Computed values

According to DFT-r2SCAN, Cu3AgAl2 (space group C2/c) has a plasma frequency of 6.37 eV, an rms electron group velocity at E_F of 9.95 ×10⁵ m/s, an interconnect figure of merit ρλ of 13.0 ×10⁻¹⁶ Ω m², a ħω_p,min of 5.25 eV, a maximum plasma energy ħω_p of 7.11 eV and a ρλ along the most favorable axis of 11.0 ×10⁻¹⁶ Ω m².